r2SCAN+rVV10 gives K single atom on pristine 1T-phase SnS2 monolayer, free-standing (at its landing site) (remark: this method missed its lab check) an atom–sheet distance, measured from the sheet's mid-plane of 3.80 Å.
HSE06 on r2SCAN geometries predicts that an In atom (bonded to 6 O; 3.77 Å from the defect) at an O vacancy (charge 0; the missing O was bonded to 2 In and 2 Ga; nearest metals In at 1.9 Å, Ga at 2.2 Å, In at 2.3 Å, Ga at 2.4 Å and In at 2.9 Å) in amorphous 3:2:1 indium-gallium-zinc oxide (remark: such values missed their lab check, which had only other elements; a learned potential made the glass) has a C_Q(¹¹⁵In) of 263 MHz.
RPBE//rev-vdW-DF2 gives the reaction MoCp(CO)2(NO)* → Mo(cyclo[CCHCHCHCH])(CO)2(NO)* + H* on Mo(321) (remark: this method puts whole depositions too far uphill) a ΔE_rxn (species adsorbed separately) of -0.39 eV.
RPBE//rev-vdW-DF2 gives the reaction cyclo[C(CCHO)CCHCHCH]* → cyclo[C(CCH)CCHCHCH]* + O* on Rh(211) (remark: not checked against measurements) a ΔE_rxn (species adsorbed separately) of -0.27 eV.
r2SCAN meta-GGA predicts that an O atom (bonded to 1 In and 2 Ga; 3.73 Å from the defect) at interstitial H (charge -1; as a hydroxyl; nearest metals Zn at 2.5 Å, Zn at 2.5 Å, In at 2.6 Å, Ga at 2.7 Å and Ga at 2.9 Å) in amorphous InGaZnO4 of low density (5.53 g/cm³) (remark: not checked against measurements; a learned potential made the glass; metals trap two of the electrons, and in HSE06 such forms are almost never as stable as charge +1; without the cell's charged background, about 0.2 eV higher per unit of positive charge; with the core hole its sign may differ) has an O 1s binding energy shift without final-state effects, relative to the O average in the defect-free film of 0.18 eV and an initial-state chemical shift of the O 1s XPS binding energy from the same atom's defect-free value of -0.19 eV.
HSE06 ΔSCF on r2SCAN+rVV10 geometries predicts that a C atom (bonded to 3 F and C; one of 2 alike) of intact adsorbed hexafluoroacetylacetone (enol) on fluorinated monoclinic HfO2(-111), with 18.3 F per nm² (coverage 0.76 per nm²) (remark: not checked against measurements; the surface is metastable, as it has a lower form; a bond of the surface opens) has a chemical shift of the carbon 1s binding energy relative to carbon bound to 3 F and C in Hhfac vapour, with its heavy neighbours 1.32, 1.34, 1.35 and 1.54 Å away of -0.07 eV.
HSE06 ΔSCF on r2SCAN geometries gives an O atom (neighbours Zn at 1.94 Å (which has 4 O), Zn at 2.00 Å (5 O), Zn at 2.01 Å (5 O), In at 2.13 Å (5 O); 3.88 Å from the defect) at interstitial H (charge -1; as H on metal; nearest metals In at 1.7 Å, In at 2.1 Å, Zn at 2.9 Å, Ga at 3.0 Å and In at 3.1 Å) in amorphous In-Ga-Zn oxide (In:Ga:Zn = 4:2:3) (remark: not checked against measurements; a learned potential made the glass; usually not the lowest form at this charge; without the cell's charged background, about 0.2 eV higher per unit of positive charge) an E_B(O 1s) − ⟨E_B(O 1s, defect-free film)⟩ of -0.76 eV.
HSE06 (relaxed in HSE06) predicts that F_O in amorphous In-Ga-Zn-O (In:Ga:Zn = 2:3:1) (averaged across sites) (remark: a learned potential made the glass; not checked against measurements; some of its traps are shallow in r2SCAN, and may ionise in a larger cell) has an E_c − ε(1−/1+) of -0.59 eV.
optB88-vdW on rev-vdW-DF2 geometries predicts that an ordered monolayer of the phosphonic acid C10H6F17O3P (R-PO(OH)2 → RPO3H* + ½ H2, R = 1H,1H,2H,2H-perfluorodecyl) on bare Ag(111) (3.47 molecules per nm², 1 per cell) (remark: not checked against measurements) has an energy of reaction per attached molecule starting from the unfunctionalised substrate and the gas (negative if downhill) of -2.36 eV.
transition-state theory on ωB97M-V//PBE0-D3(BJ) gives the gas-phase reaction Rh(acac)(chd) + H2 → RhH(chd) + Hacac (acac: acetylacetonato, chd: 1,3-cyclohexadiene) (remark: not checked against measurements; the saddle lies below the separated products; oxidative addition wasn't searched) a log10 of the pseudo-first-order rate coefficient (s⁻¹) at 200 °C under 100 Pa of the co-reactant of -7.3, a log10 of the pseudo-first-order rate coefficient (s⁻¹) at 300 °C under 100 Pa of the co-reactant of -5.3 and a log10 of the pseudo-first-order rate coefficient (s⁻¹) at 400 °C under 100 Pa of the co-reactant of -3.9.
binary-encounter-Bethe (BEB) theory on Hartree-Fock orbitals with an ωB97M-V threshold predicts that gaseous PtBr(CO)2 (name: bromodicarbonylplatinum) (remark: not checked against measurements; Hartree-Fock's electronic state may differ from DFT's) has an electron collisional ionisation rate coefficient in a Maxwellian plasma with kT_e = 2 eV of 4.3e-16 m³/s, an electron collisional ionisation rate coefficient in a Maxwellian plasma with kT_e = 3 eV of 3.2e-15 m³/s, an electron collisional ionisation rate coefficient in a Maxwellian plasma with kT_e = 5 eV of 1.9e-14 m³/s and an electron collisional ionisation rate coefficient in a Maxwellian plasma with kT_e = 10 eV of 9.7e-14 m³/s.
optB88-vdW//rev-vdW-DF2 gives CH3C(N)NC(CH2)CH2* dissociation to CH2C(CH2)NC(CH2)N* + H* on Ni-terminated δ-Ni2Si(100) (cell axes ordered b < a < c) (remark: the same calculation in rev-vdW-DF2 missed its lab check) an energy barrier for the surface reaction from the adsorbed initial state of 1.21 eV.
rev-vdW-DF2 predicts that MeCHO adsorbed on Ru(0001), with a quarter layer of O in hcp hollows (2×2) (coverage 0.99 per nm², intact) has a shortest bond from adsorbate O to surface Ru of 2.12 Å.
harmonic transition-state theory on RPBE//rev-vdW-DF2 predicts that the bond-breaking step that turns adsorbed Al(C2H5)F2 into adsorbed Al(C2H5)F plus fluorine adatom on Al/Co-terminated CoAl(110) has a log10 k_fwd (s⁻¹) at 200 °C of 6.3, a log10 k_fwd (s⁻¹) at 300 °C of 7.5, a log10 k_fwd (s⁻¹) at 400 °C of 8.3, a log10 of the backward rate constant in site⁻¹ s⁻¹ at 300 °C and unit coverages of 11.9 and a common logarithm of the reaction probability per molecule striking the surface from the gas at 300 °C of -2.9.
LAK on r2SCAN geometries gives an O atom (neighbours Ga at 1.89 Å (which has 5 O), Zn at 2.04 Å (4 O), Ga at 2.08 Å (5 O), In at 2.25 Å (5 O); H at 2.21 Å; 2.21 Å from the defect) at interstitial H (charge 0; as H on metal; nearest metals Zn at 1.8 Å, Zn at 2.1 Å, Ga at 2.4 Å, Zn at 2.4 Å and Zn at 2.9 Å) in amorphous 1:1:4 indium-gallium-zinc oxide (remark: a learned potential made the glass; this form is never the stable one in HSE06) a site-projected s spin magnetisation (PAW sphere) of 0.004 electrons and a p-orbital spin population in the atom's PAW sphere of 0.100 electrons.
ωB97X-D3(BJ) gives gaseous CdF2⁺ (doublet, cation of: cadmium difluoride) a shortest centre–ligand Cd–F bond distance of 1.900 Å, a maximum centre-to-ligand Cd–F distance of 2.323 Å and a F-Cd-F bond angle of 180 deg.